Calculated properties

With r2SCAN+rVV10, we obtain for RhLa4Se2S (P2/m) an absorption of a small sphere in water (400 to 700 nm) of 15 μm²/μm³ and an absorption of a small sphere in water (700 to 1350 nm) of 12 μm²/μm³.
With r2SCAN, we obtain for Ti4Ga5Al (P4/m) an absorption of a small sphere in water (400 to 700 nm) of 13 μm²/μm³ and an absorption of a small sphere in water (700 to 1350 nm) of 5.1 μm²/μm³.
Calculations on CuPt3La2As4 (P-4m2) with r2SCAN yield an absorption of a small sphere in water (400 to 700 nm) of 15 μm²/μm³ and an absorption of a small sphere in water (700 to 1350 nm) of 7.6 μm²/μm³.
With r2SCAN+rVV10, we obtain for BiIn2Mg2 (P4/mbm) an absorption of a small sphere in water (400 to 700 nm) of 9.6 μm²/μm³ and an absorption of a small sphere in water (700 to 1350 nm) of 1.3 μm²/μm³.
With r2SCAN, we obtain for Rh2PdMgO6 (Cmmm) an absorption of a small sphere in water (400 to 700 nm) of 7.9 μm²/μm³ and an absorption of a small sphere in water (700 to 1350 nm) of 8.3 μm²/μm³.
With r2SCAN+rVV10, we obtain for RuAuTe4 (P2/m) an absorption of a small sphere in water (400 to 700 nm) of 14 μm²/μm³ and an absorption of a small sphere in water (700 to 1350 nm) of 4.0 μm²/μm³.
With r2SCAN, we obtain for InZnPdRh (Pmmm) an absorption of a small sphere in water (400 to 700 nm) of 20 μm²/μm³ and an absorption of a small sphere in water (700 to 1350 nm) of 6.3 μm²/μm³.
With r2SCAN, we obtain for Zn4PdIr (C2/m) an absorption of a small sphere in water (400 to 700 nm) of 21 μm²/μm³ and an absorption of a small sphere in water (700 to 1350 nm) of 5.1 μm²/μm³.
Calculations on ZrFe4P12 (Im-3) with r2SCAN yield an absorption of a small sphere in water (400 to 700 nm) of 6.8 μm²/μm³ and an absorption of a small sphere in water (700 to 1350 nm) of 3.0 μm²/μm³.
With r2SCAN, we obtain for Pd2Sc5 (Cccm) an absorption of a small sphere in water (400 to 700 nm) of 21 μm²/μm³ and an absorption of a small sphere in water (700 to 1350 nm) of 4.8 μm²/μm³.
With r2SCAN, we obtain for Ga3Ag5 (P-4m2) an absorption of a small sphere in water (400 to 700 nm) of 12 μm²/μm³ and an absorption of a small sphere in water (700 to 1350 nm) of 2.2 μm²/μm³.
With r2SCAN, we obtain for La2AuSn (Amm2) an absorption of a small sphere in water (400 to 700 nm) of 20 μm²/μm³ and an absorption of a small sphere in water (700 to 1350 nm) of 5.4 μm²/μm³.
Calculations on Au3Ba2P (Pmm2) with r2SCAN yield an absorption of a small sphere in water (400 to 700 nm) of 17 μm²/μm³ and an absorption of a small sphere in water (700 to 1350 nm) of 6.8 μm²/μm³.
With r2SCAN, we obtain for SrCaGa3 (Cmcm) an absorption of a small sphere in water (400 to 700 nm) of 20 μm²/μm³ and an absorption of a small sphere in water (700 to 1350 nm) of 6.4 μm²/μm³.
Calculations on Ta3PdN (Cmcm) with r2SCAN yield an absorption of a small sphere in water (400 to 700 nm) of 13 μm²/μm³ and an absorption of a small sphere in water (700 to 1350 nm) of 4.2 μm²/μm³.
With r2SCAN, we obtain for PtRh2Mg8 (C2/m) an absorption of a small sphere in water (400 to 700 nm) of 20 μm²/μm³ and an absorption of a small sphere in water (700 to 1350 nm) of 5.1 μm²/μm³.
With r2SCAN, we obtain for AlAuNi (I4mm) an absorption of a small sphere in water (400 to 700 nm) of 23 μm²/μm³ and an absorption of a small sphere in water (700 to 1350 nm) of 5.0 μm²/μm³.
With r2SCAN, we obtain for GaTi2C (R3m) an absorption of a small sphere in water (400 to 700 nm) of 13 μm²/μm³ and an absorption of a small sphere in water (700 to 1350 nm) of 6.2 μm²/μm³.
Calculations on Ga2BaGe2 (Cmcm) with r2SCAN yield an absorption of a small sphere in water (400 to 700 nm) of 9.0 μm²/μm³ and an absorption of a small sphere in water (700 to 1350 nm) of 2.4 μm²/μm³.
Calculations on Rh9HfSc2 (P4/mmm) with r2SCAN yield an absorption of a small sphere in water (400 to 700 nm) of 15 μm²/μm³ and an absorption of a small sphere in water (700 to 1350 nm) of 2.3 μm²/μm³.
With r2SCAN, we obtain for GaLaCa2O (P4/mmm) an absorption of a small sphere in water (400 to 700 nm) of 20 μm²/μm³ and an absorption of a small sphere in water (700 to 1350 nm) of 5.6 μm²/μm³.
Calculations on GaNiFeTi (F-43m) with r2SCAN yield an absorption of a small sphere in water (400 to 700 nm) of 10 μm²/μm³ and an absorption of a small sphere in water (700 to 1350 nm) of 5.4 μm²/μm³.
Calculations on Al2Zn2MgSr (P-3m1) with r2SCAN yield an absorption of a small sphere in water (400 to 700 nm) of 11 μm²/μm³ and an absorption of a small sphere in water (700 to 1350 nm) of 5.3 μm²/μm³.
Calculations on NbTiZr2 (Fm-3m) with r2SCAN yield an absorption of a small sphere in water (400 to 700 nm) of 16 μm²/μm³ and an absorption of a small sphere in water (700 to 1350 nm) of 5.9 μm²/μm³.
With r2SCAN, we obtain for In5Rh6Ta (Cmmm) an absorption of a small sphere in water (400 to 700 nm) of 13 μm²/μm³ and an absorption of a small sphere in water (700 to 1350 nm) of 4.9 μm²/μm³.
With r2SCAN, we obtain for Pt4Mg4Ca3 (Immm) an absorption of a small sphere in water (400 to 700 nm) of 23 μm²/μm³ and an absorption of a small sphere in water (700 to 1350 nm) of 5.3 μm²/μm³.
With r2SCAN+U+rVV10, we obtain for KCrBrCl2 (P4/mmm) an absorption of a small sphere in water (400 to 700 nm) of 1.2 μm²/μm³ and an absorption of a small sphere in water (700 to 1350 nm) of 27 μm²/μm³.
With r2SCAN, we obtain for Al2PdCr (P4/mmm) an absorption of a small sphere in water (400 to 700 nm) of 14 μm²/μm³ and an absorption of a small sphere in water (700 to 1350 nm) of 6.0 μm²/μm³.
With r2SCAN, we obtain for AlZn2Y (Cmcm) an absorption of a small sphere in water (400 to 700 nm) of 18 μm²/μm³ and an absorption of a small sphere in water (700 to 1350 nm) of 5.9 μm²/μm³.
With r2SCAN, we obtain for In8As (I4/mmm) an absorption of a small sphere in water (400 to 700 nm) of 6.0 μm²/μm³ and an absorption of a small sphere in water (700 to 1350 nm) of 1.5 μm²/μm³.
Calculations on Mg4RhPtIn2 (P-6m2) with r2SCAN yield an absorption of a small sphere in water (400 to 700 nm) of 23 μm²/μm³ and an absorption of a small sphere in water (700 to 1350 nm) of 7.2 μm²/μm³.
Calculations on La4Sb2PTe (P2/m) with r2SCAN+rVV10 yield an absorption of a small sphere in water (400 to 700 nm) of 11 μm²/μm³ and an absorption of a small sphere in water (700 to 1350 nm) of 3.9 μm²/μm³.